Calculated properties

* NaLi2F3 (space group I4/mmm): HSE06 computed energy band gap 7.57 eV
* CoAlO₃ (space group R-3): PBEsol (remark: doubtful: two programs disagree under PBEsol) computed energy band gap 1.18 eV